{"formula": "L11 PtCu", "sg": "R-3m", "case": "(11-20) surface, 6.8 Å film", "xc": "DFT-PBEsol", "surface energy per unit area [J/m^2]": 2.22}
{"formula": "hcp Cd", "sg": "P63/mmc", "case": "(0001) surface, 11.3 Å film", "xc": "DFT-PBE", "remark": "doubtful: it includes the strain energy of another functional's geometry", "surface energy per unit area [J/m^2]": 0.17, "measured": "Cd (phase not stated): mean surface energy = 0.67 J/m² (573 K)"}
{"formula": "B1 strontium telluride", "case": "(110) surface, 11.9 Å thin film", "xc": "WC", "surface energy per unit area [J/m^2]": 0.71}
{"formula": "SnGeO4", "sg": "P-421m", "case": "(100) surface, 4.6 Å film", "xc": "rigid-ion Morse (force field)", "surface energy per unit area [J/m^2]": 1.91}
{"formula": "monoclinic gallia", "case": "(100) surface, 6.1 Å thin film", "xc": "DFT-PBE", "surface energy per unit area [J/m^2]": 0.43}
{"formula": "ZnCuSTe", "sg": "R3m, No. 160", "case": "(112̄0) surface, 7.6 Å thin film", "xc": "DFT-r2SCAN", "surface energy per unit area [J/m^2]": 0.43}
{"formula": "Si₃C", "sg": "R3m, No. 160", "case": "(112̄0) surface, 8.2 Å thin film", "xc": "DFT-r2SCAN", "surface energy per unit area [J/m^2]": 1.03}
{"formula": "ordered Ga₀.₂Al₀.₈N", "sg": "C2/m, No. 12", "case": "(100) surface, 8.4 Å thin film", "xc": "SevenNet-0 (machine-learned potential)", "surface energy per unit area [J/m^2]": 3.59}
{"formula": "β-germanium(IV) nitride", "case": "(0001) surface, 7.7 Å thin film", "xc": "DFT-PBEsol", "surface energy per unit area [J/m^2]": 2.17}
{"formula": "zinc-blende GaN", "sg": "F-43m", "case": "(110) surface, 6.4 Å film", "xc": "MS2", "remark": "doubtful: it includes the strain energy of another functional's geometry", "surface energy per unit area [J/m^2]": 2.06}
{"formula": "rock-salt magnesium sulphide", "sg": "Fm3̄m, No. 225", "case": "(001) surface, 15.7 Å thin film", "xc": "PW91", "remark": "doubtful: it includes the strain energy of another functional's geometry", "surface energy per unit area [J/m^2]": 0.39}
{"formula": "L10 PdNi", "sg": "P4/mmm", "case": "(110) surface, 5.6 Å film", "xc": "DFT-r2SCAN", "remark": "doubtful: it includes the strain energy of another functional's geometry", "surface energy per unit area [J/m^2]": 1.93}
{"formula": "potassium nitrate-III", "case": "(112̄0) surface, 5.5 Å thin film", "xc": "DFT-PBE", "surface energy per unit area [J/m^2]": 0.18}
{"formula": "CuPt-ordered GaAs₀.₅Sb₀.₅", "case": "(112̄0) surface, 4.2 Å thin film", "xc": "MACE-MPA-0 (machine-learned potential)", "surface energy per unit area [J/m^2]": 0.40}
{"formula": "rutile VO2", "sg": "P42/mnm", "case": "(001) surface, 7.0 Å film", "xc": "PBE+D2", "remark": "doubtful: it includes the strain energy of another functional's geometry", "surface energy per unit area [J/m^2]": 1.54}
{"formula": "PdIn", "sg": "Pm-3m", "case": "(110) surface, 13.8 Å film", "xc": "MACE-MPA-0 (machine-learned potential)", "surface energy per unit area [J/m^2]": 0.66}
{"formula": "epsilon-iron", "case": "(101̄1) surface, 9.3 Å thin film", "xc": "MEAM (force field)", "surface energy per unit area [J/m^2]": 2.27, "measured": "Fe (Im-3m): mean surface energy = 2 J/m² (rounded value)"}
{"formula": "alpha′-Ag3In", "sg": "Pm-3m", "case": "(111) surface, 9.8 Å film", "xc": "r2SCAN+D4", "remark": "doubtful: it includes the strain energy of another functional's geometry", "surface energy per unit area [J/m^2]": 0.95}
{"formula": "intermetallic AuSn₂", "sg": "I4/mmm, No. 139", "case": "(001) surface, 6.5 Å thin film", "xc": "DFT-PBEsol", "surface energy per unit area [J/m^2]": 0.36}
{"formula": "HfNbC2", "sg": "P4/mmm", "case": "(110) surface, 6.8 Å film", "xc": "DFT-PBEsol", "surface energy per unit area [J/m^2]": 1.72}
{"formula": "titanium tungsten carbide (TiWC)", "sg": "P3m1, No. 156", "case": "(112̄0) surface, 6.0 Å thin film", "xc": "PET-OMAD-S (machine-learned potential)", "surface energy per unit area [J/m^2]": 3.59}
{"formula": "tetragonal tungsten disilicide", "sg": "I4/mmm, No. 139", "case": "(001) surface, 3.9 Å thin film", "xc": "MACE-MPA-0 (machine-learned potential)", "surface energy per unit area [J/m^2]": 2.22}
{"formula": "Ge₃C", "sg": "P6̄m2, No. 187", "case": "(112̄0) surface, 9.0 Å thin film", "xc": "PET-OMat-S (machine-learned potential)", "surface energy per unit area [J/m^2]": -0.09}
{"formula": "strontium cadmium fluoride (SrCdF₄)", "sg": "R3̄m, No. 166", "case": "(112̄0) surface, 7.9 Å thin film", "xc": "MACE-MPA-0 (machine-learned potential)", "surface energy per unit area [J/m^2]": 0.53}